First-principles data

According to DD-PBE0 on HSE06 geometries, a W substitutional in diamond cubic silicon [Fd-3m] (charge 0, spin 1, about Td symmetry, nucleus: Si with 3 Si at 2.36 Å and 1 W at 2.45 Å, 2.45 Å from the atom with the most spin, mean of 4 alike) has a net spin on the atom (in its Voronoi cell) of 0.034 electrons.
At the r²SCAN on HSE06 geometries level, a pair made of a N dopant on an O site and an Al dopant on a Hf site in monoclinic hafnium oxide (charge -1, spin 1/2, on the O site with 3 Hf at a mean 2.08 Å, about C1 symmetry, nucleus: Hf with 6 O at 2.03 to 2.28 Å and 1 N at 2.17 Å, 2.17 Å from the atom with the most spin) (remark: this charge is never the stable one) shows a net spin on the atom (in its Voronoi cell) of 0.000 electrons.